First-principles data

Formula & System & Theory & Remark & Result \\
\hline
pristine Ru(0001) & reaction HfCp2Me2 → C12H15Hf* + H* (by C-H scission; HfCp2Me2 = bis(cyclopentadienyl)dimethylhafnium) at a full inhibitor layer of butanethiol (bound by BuSH → C4H9S* + ½ H2; 5.7 per nm²), less one molecule per cell,, 1.57 nm² supercell, gas pressure 10 Pa & transition-state theory on optB88-vdW//r²SCAN+rVV10 & not checked against measurements; an unconfirmed saddle; the inhibitors move aside, over an unknown barrier; with estimated vibrations & Arrhenius activation energy E$_a$ with the adsorbed state as initial state, T = 250 °C 1.88 eV; log10 of the rate constant from the adsorbed state in s⁻¹ at 250 °C -7.5; log10 of the back-reaction rate constant in s⁻¹ at 250 °C 5.3; log10 of the reactive sticking probability at 250 °C -17.8 \\
pristine W(110) & reaction Mo(NMe2)4 → C8H23MoN4* + H* (by C-H scission; Mo(NMe2)4 = tetrakis(dimethylamido)molybdenum) at a full inhibitor layer of aniline (bound by aniline → C6H6N* + ½ H2; 2.7 per nm²), 1.48 nm² supercell, gas pressure 10 Pa & transition-state theory on rev-vdW-DF2//r²SCAN+rVV10 & not checked against measurements; the inhibitors move aside, over an unknown barrier; with estimated vibrations & Arrhenius activation energy E$_a$ with the adsorbed state as initial state, T = 250 °C 0.95 eV; log10 of the rate constant from the adsorbed state in s⁻¹ at 250 °C -0.5; log10 of the back-reaction rate constant in s⁻¹ at 250 °C 7.0; log10 of the reactive sticking probability at 250 °C -13.4 \\
Si(100)-(2×1), with one H on each dimer atom, carrying the product of Si-H* + Ru(cymene)(chd) → Si-Ru(cymene)(chd·H)* & reaction Ru(cymene)(chd·H)* + H2 → RuH(cymene)* + chd·H2, 1.18 nm² supercell, gas pressure 10 Pa & transition-state theory on r²SCAN+rVV10 & not checked against measurements; a lower path may exist; the precursor's own reaction is doubtful; the saddle may be that of another motion & Arrhenius activation energy E$_a$ with the adsorbed state as initial state, T = 250 °C 1.03 eV; base-10 logarithm of the Arrhenius A factor for reaction from the adsorbed precursor state in s⁻¹ at 250 °C 12.2; log10 of the rate constant from the adsorbed state in s⁻¹ at 250 °C 2.3; log10 of the back-reaction rate constant in s⁻¹ at 250 °C 3.4; log10 of the reactive sticking probability at 250 °C -9.9 \\
amorphous SiO$_2$ with 4.1 OH/nm² & reaction O-[C10H23Si]* + Ru(EtCp)2 → O-Ru(EtCp)* + [C10H23Si]EtCp (Ru(EtCp)2 = bis(ethylcyclopentadienyl)ruthenium) at a full inhibitor layer of (dimethylamino)dimethyl(octyl)silane (bound by SiMe2(nOct)(NMe2) + H* → SiC10H23* + C2H7N; 2.8 per nm²), 1.45 nm² supercell, gas pressure 10 Pa & transition-state theory on ωB97M-V//r²SCAN+rVV10 & not checked against measurements; a structure isn't fully relaxed; from a constrained structure, not a true saddle; one patch of a glass that a learned potential made; the slab has a lower form; with estimated vibrations & Arrhenius activation energy E$_a$ with the adsorbed state as initial state, T = 250 °C 5.61 eV; log10 of the rate constant from the adsorbed state in s⁻¹ at 250 °C -43.0; log10 of the reactive sticking probability at 250 °C -50.2 \\